First-principles data

Q: What does PBEsol give for Ni substituting for Au (4-fold site) in InAu7Ge2 (I4/mmm) (14.3% Ni)?
A: The density of states within about 0.4 eV of the Fermi level is 0.405 states/eV per atom.